Ba3In2Si3 (#63) | r²SCAN | states at the Fermi level per eV per atom of its element (Ba 5d) 0.24 | states at the Fermi level per eV per atom of its element (In 5s) 0.016 | states at the Fermi level per eV per atom of its element (In 5p) 0.075 | states at the Fermi level per eV per atom of its element (Si 3p) 0.20
BaMg6 (#62) | r²SCAN | states at the Fermi level per eV per atom of its element (Ba 5d) 1.06
ZrTaZn6 (#123) | r²SCAN | states at the Fermi level per eV per atom of its element (Zr 4d) 1.47 | states at the Fermi level per eV per atom of its element (Ta 5d) 1.18 | states at the Fermi level per eV per atom of its element (Zn 3d) 0.015
alpha″-Cd3As2 (P42/nmc) | r²SCAN+rVV10 | states at the Fermi level per eV per atom of its element (Cd 4d) 0.00 | states at the Fermi level per eV per atom of its element (As 4s) 0.00 | states at the Fermi level per eV per atom of its element (As 4p) 0.007
TbPdSb2 (P4/nmm) | r²SCAN | states at the Fermi level per eV per atom of its element (Tb 5d) 0.58 | states at the Fermi level per eV per atom of its element (Pd 4d) 0.43 | states at the Fermi level per eV per atom of its element (Sb 5s) 0.033 | states at the Fermi level per eV per atom of its element (Sb 5p) 0.51
Ag2GeSbTe4 (P2/m) | r²SCAN+rVV10 | states at the Fermi level per eV per atom of its element (Te 5p) 0.35
SrPtIn3 (Pnma) | r²SCAN | states at the Fermi level per eV per atom of its element (Sr 4d) 0.31 | states at the Fermi level per eV per atom of its element (Pt 5d) 0.17 | states at the Fermi level per eV per atom of its element (In 5s) 0.041 | states at the Fermi level per eV per atom of its element (In 5p) 0.28
Ca2AgAl7 (#99) | r²SCAN | states at the Fermi level per eV per atom of its element (Ca 3d) 0.24 | states at the Fermi level per eV per atom of its element (Ag 4d) 0.036 | states at the Fermi level per eV per atom of its element (Al 3p) 0.19
YPd14Sn (#123) | r²SCAN | states at the Fermi level per eV per atom of its element (Y 4d) 0.18 | states at the Fermi level per eV per atom of its element (Pd 4d) 0.95 | states at the Fermi level per eV per atom of its element (Sn 5s) 0.11 | states at the Fermi level per eV per atom of its element (Sn 5p) 0.40
Y (#42) | r²SCAN | states at the Fermi level per eV per atom of its element (Y 4d) 0.94
SrMg2Ag9 (#166) | r²SCAN | states at the Fermi level per eV per atom of its element (Sr 4d) 0.37 | states at the Fermi level per eV per atom of its element (Ag 4d) 0.028
Ti27CuP16 (#8) | r²SCAN | states at the Fermi level per eV per atom of its element (Ti 3d) 0.89 | states at the Fermi level per eV per atom of its element (Cu 3d) 0.12 | states at the Fermi level per eV per atom of its element (P 3p) 0.062
Ce3ScHf2P6 (#12) | r²SCAN | states at the Fermi level per eV per atom of its element (Ce 5d) 0.31 | states at the Fermi level per eV per atom of its element (Ce 4f) 1.83 | states at the Fermi level per eV per atom of its element (Sc 3d) 0.33 | states at the Fermi level per eV per atom of its element (Hf 5d) 0.49 | states at the Fermi level per eV per atom of its element (P 3p) 0.071
ZrAsTe (#71) | r²SCAN | states at the Fermi level per eV per atom of its element (Zr 4d) 0.14 | states at the Fermi level per eV per atom of its element (As 4s) 0.001 | states at the Fermi level per eV per atom of its element (As 4p) 0.096 | states at the Fermi level per eV per atom of its element (Te 5s) 0.001 | states at the Fermi level per eV per atom of its element (Te 5p) 0.12
TiVAl (C2/m) | r²SCAN | states at the Fermi level per eV per atom of its element (Ti 3d) 0.61 | states at the Fermi level per eV per atom of its element (V 3d) 0.57 | states at the Fermi level per eV per atom of its element (Al 3p) 0.17
Sc2Zr4Al3N3 (#15) | r²SCAN | states at the Fermi level per eV per atom of its element (Sc 3d) 0.38 | states at the Fermi level per eV per atom of its element (Zr 4d) 0.44 | states at the Fermi level per eV per atom of its element (Al 3p) 0.16 | states at the Fermi level per eV per atom of its element (N 2p) 0.031
Ru2Rh3Pt (#63) | r²SCAN | states at the Fermi level per eV per atom of its element (Ru 4d) 1.12 | states at the Fermi level per eV per atom of its element (Rh 4d) 1.07 | states at the Fermi level per eV per atom of its element (Pt 5d) 0.71
TiTa2Rh9 (#123) | r²SCAN | states at the Fermi level per eV per atom of its element (Ti 3d) 0.34 | states at the Fermi level per eV per atom of its element (Ta 5d) 0.25 | states at the Fermi level per eV per atom of its element (Rh 4d) 0.50
SrZrZn4 (P6/mmm) | r²SCAN | states at the Fermi level per eV per atom of its element (Sr 4d) 0.60 | states at the Fermi level per eV per atom of its element (Zr 4d) 0.89 | states at the Fermi level per eV per atom of its element (Zn 3d) 0.009
Mg2Ag7Zn2 (Imm2) | r²SCAN | states at the Fermi level per eV per atom of its element (Ag 4d) 0.031 | states at the Fermi level per eV per atom of its element (Zn 3d) 0.004
TaNb2Ru (#123) | r²SCAN | states at the Fermi level per eV per atom of its element (Ta 5d) 0.41 | states at the Fermi level per eV per atom of its element (Nb 4d) 0.36 | states at the Fermi level per eV per atom of its element (Ru 4d) 0.38
Y3Au2In (#123) | r²SCAN | states at the Fermi level per eV per atom of its element (Y 4d) 0.82 | states at the Fermi level per eV per atom of its element (Au 5d) 0.085 | states at the Fermi level per eV per atom of its element (In 5s) 0.041 | states at the Fermi level per eV per atom of its element (In 5p) 0.30
SrCu2Al2 (#129) | r²SCAN | states at the Fermi level per eV per atom of its element (Sr 4d) 0.62 | states at the Fermi level per eV per atom of its element (Cu 3d) 0.10 | states at the Fermi level per eV per atom of its element (Al 3p) 0.63
LaYGaSi (#38) | r²SCAN | states at the Fermi level per eV per atom of its element (La 5d) 0.71 | states at the Fermi level per eV per atom of its element (La 4f) 0.055 | states at the Fermi level per eV per atom of its element (Y 4d) 0.78 | states at the Fermi level per eV per atom of its element (Ga 4s) 0.017 | states at the Fermi level per eV per atom of its element (Ga 4p) 0.26 | states at the Fermi level per eV per atom of its element (Si 3p) 0.11
Sc2MgC (#166) | r²SCAN | states at the Fermi level per eV per atom of its element (Sc 3d) 0.47 | states at the Fermi level per eV per atom of its element (C 2p) 0.041
SrLa14Mg (#123) | r²SCAN | states at the Fermi level per eV per atom of its element (Sr 4d) 0.64 | states at the Fermi level per eV per atom of its element (La 5d) 1.22 | states at the Fermi level per eV per atom of its element (La 4f) 0.12
Sr2Ni3Ge2 (#51) | r²SCAN | states at the Fermi level per eV per atom of its element (Sr 4d) 0.31 | states at the Fermi level per eV per atom of its element (Ni 3d) 0.77 | states at the Fermi level per eV per atom of its element (Ge 4s) 0.017 | states at the Fermi level per eV per atom of its element (Ge 4p) 0.47
La3Zn4Si2 (#12) | r²SCAN | states at the Fermi level per eV per atom of its element (La 5d) 1.18 | states at the Fermi level per eV per atom of its element (La 4f) 0.076 | states at the Fermi level per eV per atom of its element (Zn 3d) 0.011 | states at the Fermi level per eV per atom of its element (Si 3p) 0.17
Y2IrAl7Ge4 (#113) | r²SCAN | states at the Fermi level per eV per atom of its element (Y 4d) 0.20 | states at the Fermi level per eV per atom of its element (Ir 5d) 0.089 | states at the Fermi level per eV per atom of its element (Al 3p) 0.16 | states at the Fermi level per eV per atom of its element (Ge 4s) 0.022 | states at the Fermi level per eV per atom of its element (Ge 4p) 0.14
Ta5Ni4As4 (#87) | r²SCAN | states at the Fermi level per eV per atom of its element (Ta 5d) 0.53 | states at the Fermi level per eV per atom of its element (Ni 3d) 0.46 | states at the Fermi level per eV per atom of its element (As 4s) 0.012 | states at the Fermi level per eV per atom of its element (As 4p) 0.086
Fe5As (C2/m) | r²SCAN | states at the Fermi level per eV per atom of its element (Fe 3d) 0.53 | states at the Fermi level per eV per atom of its element (As 4s) 0.044 | states at the Fermi level per eV per atom of its element (As 4p) 0.27
Mg2Ir2Ga (#127) | r²SCAN | states at the Fermi level per eV per atom of its element (Ir 5d) 0.18 | states at the Fermi level per eV per atom of its element (Ga 4s) 0.003 | states at the Fermi level per eV per atom of its element (Ga 4p) 0.17